Computed values

| formula | symmetry | system | method | remark | E_surf [J/m^2] | observed |
|---|---|---|---|---|---|---|
| zinc-blende GaSb | F-43m | (110) surface, 12.8 Å film | SCAN | doubtful: it includes the strain energy of another functional's geometry | 0.6 | - |
| hexagonal close-packed palladium | - | (0001) surface plane, 6.8 Å thin film | PW91 | - | 1.4 | Pd (fcc, Fm-3m): mean surface energy = 2.1 J/m² |
| IrCo2 | Immm | (100) surface, 6.4 Å film | DFT (PBEsol) | doubtful | 3.3 | - |
| RbLi₄La | P6/mmm | (112̄0) surface plane, 7.8 Å thin film | PW91 | doubtful: it includes the strain energy of another functional's geometry | 0.3 | - |
| AgAlSSe | Cc | (0 1 0) surface plane, 4.1 Å thin film | DFT (PBEsol) | - | 0.4 | - |
| TiGaSb | Fdd2 | (100) surface, 6.6 Å film | rev-vdW-DF2 | doubtful: it includes the strain energy of another functional's geometry | 1.3 | - |
| HfTiN2 | P4/mmm | (110) surface, 8.8 Å film | DFT (PBE) | - | 1.3 | - |
| Ba3P4 | Fdd2 | (010) surface, 9.2 Å film | CHGNet 0.3.0 (machine-learned potential) | - | 0.2 | - |
| silicon carbide | P3m1 | (112̄0) surface plane, 7.7 Å thin film | Tersoff (force field) | - | 2.3 | SiC (phase not stated): mean surface energy = 2.8 J/m² (ceramic) |
| Ga₃PAs₂ | Imm2 | (0 1 0) surface plane, 17.8 Å thin film | rVV10 | doubtful: it includes the strain energy of another functional's geometry | 0.7 | - |
| rutile stannic oxide | P4₂/mnm | (1 1 0) surface plane, 10.2 Å thin film | SevenNet-l3i5 (machine-learned potential) | - | 1.0 | - |
| aluminium tantalate | P2/c | (0 0 1) surface plane, 4.9 Å thin film | DFT (PBEsol) | - | 1.5 | - |
| bcc chromium metal | - | (1 1 0) surface plane, 16.1 Å thin film | MACE-MPA-0 (machine-learned potential) | - | 3.1 | Cr (Im-3m): mean surface energy = 2.3 J/m² (solid-vapor, at the melting point) |
| TiW₂ | Fmmm | (1 0 0) surface plane, 6.3 Å thin film | DFT (PBEsol) | - | 3.5 | - |
| Ti₂CN | R3̄m | (101̄0) surface plane, 4.3 Å thin film | DFT (PBEsol) | - | 3.6 | - |
| zinc telluride | - | (1 1 0) surface plane, 4.4 Å thin film | DFT (PBEsol) | doubtful: it includes the strain energy of another functional's geometry | 0.4 | surface energy = 0.56 J/m² ((110) face, fracture energy, fracture experiments) |
| PtNiSi2 | Pmc21 | (010) surface, 17.3 Å film | DFT (PBE) | doubtful: it includes the strain energy of another functional's geometry | 2.1 | - |
| indium monotelluride | I4/mcm | (1 0 1) surface plane, 8.1 Å thin film | DFT (PBEsol) | - | 0.4 | - |
| trigonal tellurium | - | (0001) surface plane, 6.0 Å thin film | BLYP | doubtful: it includes the strain energy of another functional's geometry | 0.0 | - |
| SrPtAs | P6₃/mmc | (112̄0) surface plane, 10.7 Å thin film | DFT (PBE) | - | 0.8 | - |
| low cristobalite (silicon dioxide) | - | (0 0 1) surface plane, 10.7 Å thin film | RPBE | doubtful: it includes the strain energy of another functional's geometry | 1.8 | SiO2 (phase not stated): mean surface energy = 0.287 J/m² |
| ScRuGe | P6̄2m | (101̄0) surface plane, 11.9 Å thin film | DFT-LDA | - | 2.3 | - |
| Si2CN4 | Aea2 | (100) surface, 5.5 Å film | PET-OMat-S+D3(BJ) (machine-learned potential) | - | 1.4 | - |
| Pb₂P₂S₇ | C2 | (0 0 1) surface plane, 14.6 Å thin film | PW91 | doubtful: it includes the strain energy of another functional's geometry | 0.1 | - |
| iron | Fm3̄m | (0 0 1) surface plane, 3.4 Å thin film | DFT (PBEsol) | doubtful | 3.7 | Fe (Im-3m): mean surface energy = 2.1 J/m² (generally measured just below the melting point) |
| Mg₂Sn₂As₃ | R3m | (112̄0) surface plane, 8.1 Å thin film | DFT (PBEsol) | doubtful: it includes the strain energy of another functional's geometry | 0.5 | - |
| Mg₄PBr₅ | P6̄2m | (101̄0) surface plane, 6.8 Å thin film | revPBE+D3(BJ) | doubtful: it includes the strain energy of another functional's geometry | 0.3 | - |
| cubic rubidium sulphide | - | (1 1 1) surface plane, 4.5 Å thin film | PBE+D4 | doubtful: it includes the strain energy of another functional's geometry | 0.2 | - |
| WMoGeSi₃ | Amm2 | (0 1 0) surface plane, 6.9 Å thin film | PW91 | doubtful: it includes the strain energy of another functional's geometry | 2.0 | - |
| CoAl₂ | I4/mmm | (0 0 1) surface plane, 4.1 Å thin film | DFT (PBE) | - | 1.6 | - |
| Rb₂PtC₂ | P3̄m1 | (112̄0) surface plane, 5.5 Å thin film | r2SCAN meta-GGA | - | 0.3 | - |
| 1H-CaAlSi | - | (112̄0) surface plane, 4.2 Å thin film | DFT (PBE) | - | 1.0 | - |